Simulation summary

When a stack of monoclinic ZrO2(010) between TiN(001) electrodes (interface 1) is calculated with DFT-r2SCAN (remark: one small model of the interface; the same calculation in HSE06 failed its lab check), the SBH for electrons at the metal/oxide contact is 0.38 eV.

We ran optB88-vdW//rev-vdW-DF2 on adsorbed CH2CHCH2 on the Al/Co-terminated (110) surface of CoAl (simulation cell of 0.91 nm² in the surface plane) (remark: not checked against measurements; lies above a mixture of thinner and denser layers in rev-vdW-DF2) and found that its average formation energy per adsorbate at a coverage of 5.5 nm⁻², relative to gas-phase CH4 and H2 is 2.74 eV.

We ran r2SCAN+rVV10 on a BaTiO3(001) slab in the tetragonal P4mm phase between two O-terminated RuO2(110) contacts held at equal potential (11 cation planes thick, ending in BaO, rutile RuO2 strained to fit the film, single domain, at the interface that the polarization points away from) (remark: not checked against measurements; an interface reacted) and found that its areal number density of film Ba to electrode Ru contacts is 24.2 per nm², its closest Ba(film)···Ru(electrode) contact is 3.27 angstrom and its average Ba(film)–Ru(electrode) bond length is 3.88 angstrom.

We ran DFT-r2SCAN on In on Si's site next to interstitial Si in diamond cubic Si in Fd-3m (charge +1, C3v symmetry) and found that its Si–In bond length at the defect (64-site supercell, single k-point) is 2.501 angstrom and its net integrated spin magnetization is 0 Bohr magnetons.

We ran r2SCAN on r2SCAN+rVV10 geometries on a Ta atom (in Cl3Ta; bonded to 3 Cl, and to 2 O of the surface) of the adsorbed product of the step O-H* + O-TaCl4* → (O)2TaCl3* + HCl (earlier: TaCl5 binds at O-H and loses Cl as HCl) on amorphous SiO2 bearing 4.1 OH groups per square nanometer (adsorption density 0.69 nm⁻²) (remark: one small patch, and a learned potential made the glass; the surface is metastable, as it has a lower form; the product may have lower forms) and found that its Bader effective charge of tantalum in the ground state is 2.70 e, its q_Bader(Ta) with the core hole (hole charge included) is 2.48 e and its adsorbate Bader electron gain in the core-hole state (overstates charge transfer) is 0.50.

When an O atom (in C6H15O3Si; bonded to C and Si, and to Al of the surface) of reacted Si(OEt)4 (split into C6H15O3Si (on Al and Ru) and C2H5O (on Al and Ru)) on bare, unpassivated (110) RuAl (adsorption density 1.00 nm⁻²) is calculated with PBEsol ΔSCF on r2SCAN+rVV10 geometries (remark: its lab check passed, but had no case like this; other products may be lower), the O 1s core-level binding energy relative to E_F (calibrated against one experimental peak) is 532.43 eV.

When wurtzite GaN with Ca on 8.33% of the cation sites and Si on 8.33% of the cation sites ((0001) film at -2% biaxial strain, one quasi-random Ga40Ca4Si4N48 cell) is calculated with DFT (LDA) (remark: the same calculation in r2SCAN+rVV10 missed its lab check), the ε∞ (E ⊥ c) is 5.57 and the extraordinary component of the high-frequency dielectric tensor, E ∥ c is 5.89.

We ran LAK on r2SCAN geometries on a Ga atom (bonded to 6 O at 1.92 to 2.06 Å) in In-Ga-O in the amorphous phase (In:Ga at. ratio 1:5) (undefected host, quenched structure no. 2) (remark: such values missed their lab check; a learned potential made the glass) and found that its ⁷¹Ga quadrupolar coupling constant C_Q is 10.3 MHz.

When titanium nitride (TiN) (geometry optimized at the r²SCAN level) is calculated with DFT-HSE06, the product of bulk resistivity and electron mean free path, ρ₀λ, for constant mean free path is 5.98 ×10⁻¹⁶ Ω m².

When an O atom (bonded to 4 In; to 4 In and 1 Zn without the defect; 3.49 Å from the defect) at interstitial H (charge -1; as H on metal; nearest metals Zn at 1.6 Å, Zn at 1.8 Å, In at 2.7 Å, Zn at 3.2 Å and Zn at 3.6 Å) in a-InGaZnO4 (cooling rate 270 K/ps) is calculated with DFT-r2SCAN (remark: such values missed their lab check; a learned potential made the glass; the structure isn't a minimum in HSE06; usually not the lowest form at this charge), the C_Q (e²qQ/h) of ¹⁷O is 5.98 MHz and the asymmetry η_Q of the quadrupole coupling tensor is 0.21.

We ran HSE06 (relaxed in HSE06) + transition-state theory with r2SCAN prefactors on O vacancy in amorphous In–Ga–Zn–O with a cation ratio In:Ga:Zn of 5:1:6 (remark: a learned potential made the glass; not checked against measurements) and found that its inter-sample standard deviation of the diffusivity activation energy, charge state +2, between 100 and 400 °C is 0.23 eV.

When the gas-phase reaction Rh(EtCp)(C2H4)2 + H2 → RhH(C2H4)2 + EtCpH is calculated with PBE0-D3(BJ), the size of the imaginary frequency along the reaction coordinate at the transition state is 1113 1/cm, the interatomic distance of the breaking hydrogen-hydrogen bond in the transition structure is 1.179 angstrom, the internuclear distance of the partially broken Rh-C bond in the activated complex is 2.721 angstrom, the TS C-H bond distance (bond being made) is 1.452 angstrom and the TS Rh-H bond distance (bond being made) is 1.621 angstrom.

We ran PBEsol + non-self-consistent spin-orbit coupling on rescaled r2SCAN geometries on a free-standing 0.48 nm diameter [110] nanowire of Au in Fm-3m (3 atoms per repeat) and found that its density of states at the Fermi level is 0.584 states/(eV atom).

We ran LDA on r2SCAN+rVV10 geometries on a vacuum-separated HfO2 (-111) slab containing 5 cation layers and constructed from the monoclinic structure (space group P21/c) (surface substitution 3 O → 2 N, coverage 1 per 44 Å² on each side) (remark: not checked against measurements) and found that its surface energy γ (mean of both faces, relative to the crystal and free NH3 and H2O at 0 K) is 3.40 J m⁻², its E − E_ref (ref.: bulk monoclinic P21/c with isolated NH3 and H2O at 0 K) is 924.4 meV per cation, its energy of the substituted film plus released H2O minus that of the bare film plus consumed NH3, per 3 O replaced by 2 N is 5.447 eV and its absolute difference in E_vac between the top and bottom surfaces is 0.00 eV.

We ran rev-vdW-DF2 on the reaction SiCl* → Cl* + Si* on Si-terminated TiSi(210) (axes b < c < a) (remark: this method missed its lab check) and found that its forward barrier E_a,fwd, referenced to the adsorbed reactant is 0.12 eV.

We ran scalar-relativistic ωB97M-V on a single gas-phase pair of neutral H and Ga atoms (lowest unrestricted SCF solution located) (remark: unlike r2SCAN's) and found that its net unpaired electron count at an internuclear distance of 0.6 Å is 0.00.